Q: What does HSE06 + spin-orbit coupling give for ordered In0.5Ga2.5As2 (space group R3m)?
A: The undoped Seebeck coefficient with scattering by density of states (300 K) is -30 μV/K, the undoped Seebeck coefficient with scattering by density of states (600 K) is -45 μV/K and the undoped Seebeck coefficient with scattering by density of states (900 K) is -49 μV/K.

Q: What does r²SCAN give for Li6CuB4O10 (space group P-1) (at 600 kelvin)?
A: The frequency below which heat is carried in 100 nm grains (50%) is 82 cm-1 and the frequency below which heat is carried in 100 nm grains (90%) is 375 cm-1.

Q: What does r²SCAN give for La2O2(SO4) (space group C2/c)?
A: The rms displacement along one axis at 298 K (La) is 0.077 Å, the rms displacement along one axis at 298 K (S) is 0.080 Å and the rms displacement along one axis at 298 K (O) is 0.103 Å.

Q: What does HSE06 + spin-orbit coupling give for electrons in SrAl2Si2 (space group P-3m1)?
A: The highest power factor over relaxation time (300 K) is 12 ×10¹⁰ W/(m K² s), the highest power factor over relaxation time (600 K) is 36 ×10¹⁰ W/(m K² s) and the highest power factor over relaxation time (900 K) is 64 ×10¹⁰ W/(m K² s).

Task: estimate the r2SCAN+U result for NiMnSc2O6 (space group P21/c) (at 300 K).
Answer: frequency below which heat is carried in 100 nm grains (50%) 105 cm-1 and frequency below which heat is carried in 100 nm grains (90%) 321 cm-1

Task: estimate the HSE result for LiSr3RuO6 (space group R-3c).
Answer: electronic permittivity 4.23, refractive index 2.06, birefringence 0.010, reflectance below the gap 0.120 and electronic polarisability 18.4 Å³ per formula unit

Q: What does r2SCAN+rVV10 and r2SCAN give for AgMgInSe3 (space group Cm)?
A: The mean electronic permittivity is 6.38.

Q: What does r²SCAN give for InRhO3 perovskite (remark: without LO-TO splitting)?
A: The top optical phonon is 653 cm-1.